Computed values

PBEsol on HSE06 geometries gives Te(O) in monoclinic ZrO2 (charge -1, spin 1/2, on the O site with 3 Zr at a mean 2.09 Å, about C1 symmetry, nucleus: Zr with 6 O at 2.11 to 2.26 Å and 1 Te at 2.60 Å, with the most spin) (remark: hardly checked against measurements for such a metal; much of the isotropic part may be the PAW potential's error; the isotropic part is numerically unsure by about 3 MHz; the orbital term is left out, and may be large; the isotropic part lacks core polarization) an isotropic ⁹¹Zr HFCC of 37.5 MHz.